Simulation summary

[r²SCAN+rVV10] Y dopant on the Hf site at the 180° (010) domain wall in orthorhombic Pca2_1 Hf0.5Zr0.5O2, tetragonal pattern kept, polar layers in register, cations ordered in planes alternating along c, -1% biaxial strain across the polar axis, charge -1, defect at (0, 0, 0) of the non-polar parent cell, one defect per 53 Å² of wall (remark: not checked against measurements; the wall slides freely from some places; the wall is held partway through a step, so it depends on the defects' spacing; uncorrected for its images' field, which can attract the wall): domain-wall binding energy of the defect (positive = bound) = 0.240 eV
[HSE06 on r²SCAN+rVV10 geometries] Fe_Ti substitutional defect at the 180° DW on (110) in tetragonal PbTiO3, biaxially clamped to SrTiO3 along a and b, defect charge state -1, located at (0.5, 0.5, 0.5) of the paraelectric parent cell, periodic wall area 91 Å² per defect (remark: not checked against measurements; uncorrected for its images' field, which can attract the wall): domain-wall binding energy of the defect (positive = bound) = 0.034 eV, magnitude of the defect energy difference between the two domains = 0.001 eV